Calculated properties

We ran LDA on a Pb dopant on a Bi site (5-fold site) in monoclinic BiAt [#12] (1 out of 12) (remark: doubtful) and found that its net spin moment of the cell is 0.497 μB and its largest spin moment on one atom is 0.094 μB.
We ran HSE on the thenardite-type cadmium orthosilicate (001) surface (8.9 Å thick film) and found that its electron affinity is 4.8 eV.
We ran GGA-PBEsol on orthorhombic Au4Si [#20] and found that its density of states within about 0.4 eV of the Fermi level is 0.158 states/eV per atom.
When the rhombohedral MgCu2Se2 (11-20) surface [#166] (3.9 Å thick film) is calculated with r²SCAN, the surface energy is 0.4 J/m2.
We ran r2SCAN+D3(BJ) on a neutral Ga-on-Se antisite (site 6 of 6) in In7GaTe2Se6 [P3m1] (48-atom cell, from the pure elements) and found that its formation energy is 3.2 eV.
We ran HSE on a Bi dopant on a Sn site (site 1 of 3) in orthorhombic PdSn5 [#69] (1 out of 20) and found that its substitution energy is -0.1 eV.
When the orthorhombic KLiO (001) surface [#64] (12.8 Å thick film) is calculated with HSEsol, the theoretical band gap is 3.3 eV.
We ran GGA-PBEsol on the cubic HfMnIr2 (110) surface [#225] (8.9 Å thick film) and found that its surface energy is 2.2 J/m2.
When monoclinic ordered SnS0.75Se0.75Te0.5 [#6] is calculated with GGA-PBEsol, the density of states within about 0.4 eV of the Fermi level is 0.228 states/eV per atom.
When orthorhombic Zr5Al3 [#69] is calculated with EAM (force field) (remark: doubtful: it relaxed to a cell whose proportions differ from the given one's by over 8%), the elastic Debye temperature is 224.2 K.
When PdNi6 [R-3m] is calculated with GGA-PBEsol, the lattice constant a is 2.520 Å, the lattice constant c is 42.47 Å, the density is 9.779 g/cm³, the mean distance to the nearest neighbour is 2.449 Å and the shortest distance between two atoms is 2.433 Å.
We ran SevenNet-0+D3(BJ) (machine-learned potential) on HfTiB4 [I-4m2] and found that its volume is 9 Å³/atom.
We ran TASK on an As dopant on a S site (site 2 of 4) in monoclinic ordered CdS0.5Se0.125Te0.375 [#6] (1 out of 8) and found that its theoretical widest gap near the Fermi level is 1.498 eV and its theoretical gap between filled and empty levels is 0.000 eV.
When hexagonal Sc3CoIn3Ge2 [#189] is calculated with r²SCAN, the density of states within about 0.2 eV of the Fermi level is 0.344 states/eV per atom.
When Y6CSe3S2 [C2/m] is calculated with LDA, the density of states within about 0.4 eV of the Fermi level is 0.363 states/eV per atom.
We ran GGA-PBEsol on Th3Pt4 [R-3] and found that its density of states within about 0.4 eV of the Fermi level is 0.661 states/eV per atom.
When cubic LiScAuAl [#216] is calculated with LDA, the hole mass (harmonic mean over directions) is 0.432 m_e.
We ran r2SCAN+D4 on a neutral B vacancy (site 2 of 2) in InAl3B2P6 [P1] (24-atom cell, from the pure elements) and found that its formation energy is 1.1 eV.
When Co substituting for Ni in ScRhNi4 [F-43m] (1 in 16) is calculated with r²SCAN, the density of states within about 0.4 eV of the Fermi level is 1.117 states/eV per atom, the spin polarisation near the Fermi level is -60.36 %, the net spin moment of the cell is 11.88 μB and the largest spin moment on one atom is 2.062 μB.
When the orthorhombic Ti3W4 (100) surface [#42] (7.9 Å thick film) is calculated with r²SCAN, the work function is 3.8 eV.
We ran HSE on NaBa3SrTa3O12 [R-3m] and found that its density is 7.469 g/cm³, its mean distance to the nearest neighbour is 2.159 Å, its lattice constant a is 11.62 Å, its lattice constant c is 7.177 Å, its mean distance from Ba to its 12 nearest neighbours is 2.922 Å and its mean distance from Sr to its 12 nearest neighbours is 2.894 Å.
We ran vdW-DF3-opt2 on rhombohedral Zn2In2O5 [#160] and found that its theoretical widest gap near the Fermi level is 0.746 eV and its theoretical gap between filled and empty levels is 0.746 eV. Experimentally, Zn2In2O5 (phase not stated) has a band gap of 2.9 eV (3.6e+20 carriers per cm³).
When Sc6P3Sb2Bi [C2/m] is calculated with r²SCAN, the mean distance from P to its 6 nearest neighbours is 2.690 Å.
When the neutral Ga vacancy in orthorhombic SrGa2B2O7 [#63] (48-site supercell, all Δμ = 0 relative to the elemental phases) is calculated with GGA-PBEsol, the formation energy is 10.2 eV.
We ran GAM on a (11-20)-oriented film of Rb3HCl2 (roughly 9 Å in thickness, corresponding to a {110} face of the cubic parent) and found that its theoretical band gap is 2.7 eV.
We ran GGA-PBEsol on a Ta dopant on a Sr site in orthorhombic SrHgPb [#36] (1 out of 8) and found that its substitution energy is 4.9 eV.
We ran GGA-PBEsol on MgSnP [R-3m] and found that its volume is 26 Å³/atom.
When the (001) surface of MgBi2O6 [P42/mnm] (14.7 Å film) is calculated with r²SCAN, the ionization potential is 6.9 eV.
When orthorhombic Mg2Au3Ag3 [#71] is calculated with r²SCAN, the volume is 18 Å³/atom.
We ran HSE on an I dopant on a Se site in rhombohedral Zn7S4Se3 [#146] (1 out of 6) (remark: doubtful: it includes the strain energy of another functional's geometry) and found that its substitution energy is 2.7 eV.
We ran HISS on the tetragonal ordered Mg0.2Hg0.4Zn0.4Se (100) surface [#119] (8.3 Å thick film) and found that its theoretical band gap is 2.3 eV.
When the (10-10) surface of RhNiP [P-62m] (5.1 Å film) is calculated with HSE, the density of states within about 0.2 eV of the Fermi level is 0.236 states/eV per atom.